First-principles data

| formula | symmetry | case | measured | method | remark | result |
|---|---|---|---|---|---|---|
| tetragonal Li2KICl2 | I-42m | - | - | GGA-PBEsol | - | mean electron effective mass 0.41 m_e |
| cubic Si3As4 | P-43m | - | - | PET-OMat-S (machine-learned potential) | - | formation energy -0.01 eV/atom |
| orthorhombic MnFeGe2 | Cmmm | - | - | BEEF-vdW | - | density of states within about 0.4 eV of the Fermi level 0.799 states/eV per atom; spin polarisation near the Fermi level -34.65 %; largest spin moment on one atom 0.808 μB |
| YTaO4 | Cmc21 | +3% uniaxial strain along [001] | unstrained YTaO4 (phase not stated): optical gap = 5.1 eV (absorbance spectrum) | r²SCAN | - | calculated band gap 4.05 eV |
| tetragonal V4Re | I4/m | - | - | r²SCAN | - | density 9.608 g/cm³; mean distance to the nearest neighbour 2.589 Å; lattice constant a 6.726 Å; lattice constant c 2.980 Å; mean distance from the V site to its 14 nearest neighbours 2.769 Å |
| trigonal IrTeF | P3m1 | - | - | PET-MAD-S 1.6+D3(BJ) (machine-learned potential) | - | shear modulus (Hill average) 26.70 GPa; Young's modulus (Hill average) 70.41 GPa; elastic constant C11 158.6 GPa; elastic constant C12 81.18 GPa; elastic constant C13 44.77 GPa; elastic constant C33 50.95 GPa |
| monoclinic Sc4SbTe4 | C2/m | -2% uniaxial strain along [001] | - | r²SCAN | - | volume 27.7 Å³/atom |
| Ti3Sb | Cmcm | - | - | r2SCAN+rVV10 | - | formation energy -0.43 eV/atom |
| monoclinic Sc2V2O7 | C2/m | spins ferromagnetic | - | HSE06 | - | largest spin moment on one atom 1.100 μB |
| cubic Ge4Te3Se | Pm-3m | - | - | GGA-PBEsol | - | lowest optical phonon at the zone centre (negative if imaginary) -106.3 cm⁻¹ |
| hexagonal Ta2MoS4Se2 | P-6m2 | +3% biaxial strain in the (0001) plane, other dimensions held | - | HSE06 | - | calculated band gap 0.00 eV |
| orthorhombic MoAu2 | Immm | on the lattice of MoPd2 | - | LDA | - | density of states within about 0.2 eV of the Fermi level 1.074 states/eV per atom; mean Fermi velocity 3.253 10⁵ m/s |
| NbFeIrNi | Pmmm | -1.5% biaxial strain in the (001) plane | - | GGA-PBEsol | - | calculated band gap 0.00 eV |
| monoclinic Pd3TaTeSe7 | Pm | +2.4% uniaxial strain along [001], other dimensions held | - | mBEEF | - | density of states within about 0.4 eV of the Fermi level 0.357 states/eV per atom |
| W3ZrS7Te | P3m1 | - | - | r2SCAN+D3(BJ) | - | volume 19.8 Å³/atom |
| monoclinic C12H16CdN2S8 | C2/m | -1.6% biaxial strain in the (010) plane | - | LDA | doubtful | hole mass (harmonic mean over directions) 2.947 m_e |